Computed values

## W at the Σ3 (112)[1-10] symmetric tilt grain boundary in fcc Rh, substituting for Rh, 2.83 solute atoms per nm²
r²SCAN results
remark: the solute's site lies off the boundary plane
shortest W-Rh distance: 2.61 Å
Bader charge of the W solute: 1.16 e
expansion normal to the boundary, relative to the clean one: 0.02 Å